DFT results

compound  space group  system  theory  remark  result
amorphous In-Ga-Zn-O (In:Ga:Zn = 1:1:2)  -  O atom (neighbours Ga at 1.84 Å (which has 4 O), Zn at 2.01 Å (3 O), Zn at 2.10 Å (4 O), In at 2.21 Å (6 O); 3.74 Å from the defect) at an O vacancy (charge +2; the missing O was bonded to 3 In and 1 Zn; nearest metals In at 2.1 Å, In at 2.2 Å, Zn at 2.4 Å, In at 2.8 Å and Zn at 3.5 Å), spectral broadening 1 eV, measured ZnO peak used as the energy calibration standard  r2SCAN with a full core hole  not checked against measurements; a learned potential made the glass; includes a lasting rearrangement of the glass  maximum cross-section σ_max of the 1st of 4 O K-edge absorption peaks 1.02 Mb; σ_abs at O K-edge peak 2 of 4 0.87 Mb; σ_peak (O K-edge XAS, peak 3 of 4) 0.38 Mb; O K-edge XAS peak cross-section (peak 4 of 4) 0.33 Mb
a-Si3N4  -  one He atom  r2SCAN+rVV10  not checked against measurements; a learned potential made the glass  insertion energy at the most favorable site (from the gas phase, negative when bound, median across 5 cells) 0.11 eV; E_sol + ΔZPE (lowest-energy site, free-gas reference, negative if bound, median of 5 cells) 0.15 eV
Si(100)(2×1) with two H atoms per dimer (one on each Si)  -  etch step F2(g) → F (on a further Si and a further Si) + F (on the site's neighbour Si), with the surface's Si-Si parted (the first reaction of F2 near the Si-Si back bond of (*Si)2(*SiH)SiH; biaxially strained by +2%), 1.23 nm² surface cell  HSE06-D3(BJ)//r2SCAN+rVV10  not checked against measurements  energy of the product state with respect to the non-interacting reactants -5.48 eV
Ru(0001) (clean surface)  -  surface Ru atom (bonded to 9 Ru, and to Si of the adsorbate; level with the adsorbate-free surface's top heavy atom; one of 3 alike) beside reacted SiBr4 (split into BrSi (on Ru) and 3 × Br (on Ru)), adsorbate coverage of 0.99 per nm²  r2SCAN ΔSCF on r2SCAN+rVV10 geometries  its lab check passed, but had no case like this; other products may be lower  Ru 3d5/2 core-level binding energy (CLBE, Fermi-level reference, aligned to one measured peak) 279.61 eV; Ru 3d5/2 relative binding energy (substrate line set to zero) -0.38 eV; initial-state Ru 3d5/2 chemical shift referenced to the substrate signal -0.37 eV; final-state component of the Ru 3d5/2 CLS (referenced to the substrate line) -0.01 eV
Hf1 O2  -  O primary knock-on atom (PKA), monoclinic baddeleyite structure, axes a < b < c, β = 99°, bonded to 4 Hf, 192-atom cell at 0 K, kicked along [0.17 -1 0.28], 30° from pointing at a bonded neighbour, on a line that passes 1.1 Å from the Hf atom 1.9 Å ahead, one trajectory after a recoil of 35.7 eV  r2SCAN  not checked against measurements  trajectory's peak potential energy above that of the defect-free crystal 24.08 eV
α-Al2O3  R-3c  interstitial H, in the lowest form on its migration path  PBEsol  not checked against measurements  lowest eigenvalue of the elastic dipole tensor in charge state +1, with the Fermi level at the VBM (positive for lattice expansion) -0.8 eV; P_2 (principal elastic dipole components ordered P_1 ≤ P_2 ≤ P_3, positive = expansive), q = +1, E_F = E_VBM 3.3 eV; largest principal elastic dipole component, q = +1, Fermi level referenced to and set at the VBM (positive sign for lattice dilation) 10.3 eV
CO2 adsorbed on Mo(321)  -  -  detailed balance with unit sticking on RPBE//rev-vdW-DF2  the same calculation in rev-vdW-DF2 missed its lab check on binding energies  common logarithm of the desorption rate coefficient k_des in s⁻¹ at 200 °C 5.0; common logarithm of the desorption rate coefficient k_des in s⁻¹ at 300 °C 7.0; common logarithm of the desorption rate coefficient k_des in s⁻¹ at 400 °C 8.3
gaseous TaFCl4  -  name: tetrachlorofluorotantalum  r2SCAN-D4//ωB97X-D3(BJ)  not checked against measurements  IP_vert 10.96 eV; adiabatic ionization potential 10.28 eV; electron affinity at the fixed neutral geometry 1.65 eV; EA_adiab 2.25 eV; VDE of the anion 2.57 eV
gas-phase CO elimination from TaCl5(CO)⁻ yielding TaCl5⁻  -  -  ωB97M-V//ωB97X-D3(BJ)  not checked against measurements; far from the other functionals  reaction energy for dissociation at 0 K 0.54 eV
aqueous [Cu(NO2)(H2O)3] complex  -  roughly tetrahedral, singlet, ligand bound by 1 N; ligand, in any protonation state: nitrite  ωB97M-V/SMD//B3LYP-D4 with 12 explicit outer waters  -  net IAO charge on the outer-sphere waters 0.04 e
freestanding ZrO2 membrane with (201) faces and 3 cation layers, derived from the antipolar orthorhombic Pbca polymorph  -  indices based on a 10.1 × 5.3 × 5.1 Å unit cell, bare surfaces  LDA on r2SCAN+rVV10 geometries  not checked against measurements; the film left that phase as it relaxed, and what it became depends on the search  surface excess energy per unit area relative to the parent crystal, averaged over both sides 1.550 J m⁻²; total energy relative to the bulk m-phase (P21/c) 1240.9 meV per cation; absolute value of the vacuum-level discontinuity across the film 0.00 eV
pristine NiSi(010) in the Pnma setting with b as the smallest lattice parameter  -  surface Ni atom (bonded to H and 4 Si, and to B of the adsorbate; 0.2 Å above the adsorbate-free surface's top heavy atom) beside reacted B2H6 (split into B2H5 (on Ni and Si) and H (on Si)), adsorbate coverage of 0.89 per nm²  RPBE ΔSCF on r2SCAN+rVV10 geometries  its lab check passed, but had no case like this; the thin slab distorts; the surface is metastable, as it has a lower form; its calibration, in a metal, may not carry over; other products may be lower  Ni 2p3/2 core-level binding energy (CLBE, Fermi-level reference, aligned to one measured peak) 853.04 eV